formula, method, shortest adsorbate-to-substrate Ru–Al bond distance [Å], shortest bond from adsorbate Ru to surface Ru [Å], shortest adsorbate-to-substrate F–Al bond distance [Å], d_Ru–F of the adsorbed species [Å]
RuF2 adsorbed on Al-terminated RuAl(100), rev-vdW-DF2, 2.53, 3.02, 1.79, 2.12